Computed values

According to r2SCAN on r2SCAN+rVV10 geometries, an O atom (in C4H12NO3Si; bonded to 2 O) of the adsorbed product of the step O-SiMe2(NMe2)* + O3 → O-SiMe(NMe2)(CH2-OOOH)* (earlier: SiMe2(NMe2)2 binds at O-H and loses NMe2 as HNMe2) on (101)-oriented α-cristobalite SiO2 with a single-silanol surface concentration of 4.9 × 10¹⁴ cm⁻² (surface coverage 0.61 nm⁻²) (remark: the product may have lower forms) has a Bader atomic charge q(O) in the electronic ground state of -0.06 e.